Simulation summary

Crystal; Space group; Case; Theory; Remark; Isotropic hyperfine constant a(²⁹Si) [MHz]; Silicon-29 dipolar hyperfine coupling constant (A∥ − A_iso)/2 [MHz]
Si; -; pair made of Ge on a lattice site and Co at an interstitial site, charge +1, spin 1, about C2v symmetry, nucleus: Si with 4 Si at 2.35 to 2.39 Å and 1 Co at 2.42 Å, 2.42 Å from the atom with the most spin, mean of 2 alike; hybrid DFT (HSE06); the isotropic part lacks core polarization; -6.11; 1.08
tetragonal HfSiO4; I41/amd; Si vacancy, charge -1, spin 1/2, about C1 symmetry, nucleus: Si with 4 O at 1.63 Å, 2.91 Å from the atom with the most spin; hybrid DFT (HSE06); the isotropic part lacks core polarization; -0.17; -0.50
β-Si3N4; P63/m; Sb on N's site, charge -1, spin 1/2, on the N site with 3 Si at a mean 1.74 Å, about Cs symmetry, nucleus: Si with 3 N at 1.76 to 1.83 Å and 1 Sb at 2.36 Å, with the most spin; PBEsol on HSE06 geometries; "this charge is never the stable one; the isotropic part lacks core polarization"; -464; -27.7
3C-SiC; F-43m; B on C's site, 3C polytype, charge 0, spin 1/2, about C1 symmetry, nucleus: Si with 3 C at 1.87 to 1.88 Å and 1 B at 2.02 Å, 2.02 Å from the atom with the most spin; hybrid DFT (HSE06); the isotropic part lacks core polarization; -45.7; -27.0
zinc blende Si0.5Ge0.5; -; Cu substitutional on Si, an ordered alloy, charge -2, spin 1/2, about Cs symmetry, nucleus: Si with 4 Ge at 2.39 to 2.41 Å, 5.96 Å from the atom with the most spin; hybrid DFT (HSE06); the isotropic part lacks core polarization; -9.28; -2.02
alpha-quartz SiO2; -; pair made of a C substitutional on O and a Ge substitutional on Si, charge -1, spin 1/2, about C1 symmetry, nucleus: Si with 3 O at 1.63 to 1.65 Å and 1 C at 1.76 Å, 1.76 Å from the atom with the most spin; r2SCAN on HSE06 geometries; the isotropic part lacks core polarization; 46.1; -3.09
sinoite (Si2N2O); -; pair made of antisite O on the N sublattice and a Si vacancy, charge -2, spin 1/2, about C1 symmetry, nucleus: Si with 1 O at 1.63 Å and 3 N at 1.66 to 1.73 Å, 1.66 Å from the atom with the most spin; hybrid DFT (HSE06); the isotropic part lacks core polarization; 25.7; -1.82
wurtzite GaN; P63mc; Si on Ga's site next to a vacancy of Ga, charge +1, spin 3/2, about C1 symmetry, nucleus: Si with 4 N at 1.71 to 1.81 Å, part of the defect, 5.15 Å from the atom with the most spin; PBEsol on HSE06 geometries; "a state with opposed spins is lower; the ground state is unsure; the isotropic part lacks core polarization"; 2.37; -0.11